Q: What does r²SCAN give for the (211) twin boundary in θ-CuAl$_2$ with Ag at the Al site (solute coverage 2.71 atoms/nm²) (remark: may include another fault beside the boundary)?
A: The minimum Ag–Al separation is 2.57 Å, the minimum Ag–Cu separation is 2.62 Å, the Q$_{Bader}$ of solute Ag is -1.06 e and the dilation normal to the GB plane relative to the clean GB is 0.06 Å.